First-principles data

Ti4N4Cl3Br in Fmm2, sheet, 2 layers / PET-OMat-S+D3(BJ) (machine-learned potential) / cleaving energy 0.28 J m-2
wurtzite indium monophosphide in P63mc, #186, (11-20) surface, 4.2 Å film / HSE06@PBE / electron affinity (EA) 3.33 eV [experiment: InP (cubic, F-43m): electron affinity 4.4 eV]
Y3ScIn4Al4N12 in P3m1, #156 / PBEsol / E_f -0.87 eV/atom
Ga2AsSb in Cm / PBEsol / density of electronic states g(E) within roughly 0.4 eV on either side of the Fermi level 0.048 states/eV per atom
L10 NiAu, (110) surface, 4.2 Å film / PBE / magnetization M 0.30 μ_B/atom
TiNbRu4Al2 in R-3m / r2SCAN (remark: doubtful: it includes the strain energy of another functional's geometry) / E_f -0.80 eV/atom
NbS2I2, Te_I center in a sheet, 8.33% Te / LDA / theoretical widest DOS gap near the Fermi level EF 0.997 eV / theoretical ε(lowest unoccupied) − ε(highest occupied) 0.229 eV
potassium hexafluorotitanate(IV) (K2TiF6) in P-3m1, #164, Ca_K center, 1 in 6 / RPBE / cell spin magnetic moment 0.999 Bohr magnetons / highest spin moment of any atom 0.313 Bohr magnetons
TiW4 in C2/m, (100) surface, 6.5 Å film / EAM (force field) / specific surface energy 3.18 J m-2
Pt2Ga3 in P-3m1 / PBE / density of electronic states g(E) within roughly 0.2 eV on either side of the Fermi level 0.230 states/eV per atom
ordered Sn0.5Ge0.5 in P63mc, #186, neutral Ge_Sn center, 36-atom cell / PBEsol / average outward movement of the atoms coordinating the defect site -0.134 angstrom / maximum host-atom displacement 0.142 angstrom
dicobalt boride (Co2B) in I4/mcm, #140, (101) surface, 4.8 Å film / PBEsol / workfunction 4.89 eV
CuCr2Se4 in I41/amd, #141, Sb_Cu center, 1 in 4 / BLYP (remark: doubtful: the average over energy may be far from the value at the Fermi level itself, and can even change the other way) / density of electronic states g(E) within roughly 0.4 eV on either side of the Fermi level 0.259 states/eV per atom
HfNbCN in R3m, #160, (11-20) surface, 6.4 Å film / PET-OMat-S (machine-learned potential) / specific surface energy 2.69 J m-2
ordered GaTe0.5Se0.5 in P-6m2, #187 / optB88-vdW (remark: doubtful: it includes the strain energy of another functional's geometry) / E_f -0.43 eV/atom
ordered Sb2Se1.5S1.5 in Cm, #8 / PBE+D3(BJ) / density 5.448 g/cm3 / average nearest-neighbor distance 2.723 angstrom / lattice parameter a 18.67 angstrom / unit cell dimension b 3.952 angstrom / c lattice constant 6.835 angstrom / interaxial angle β in the conventional cell 97.55 deg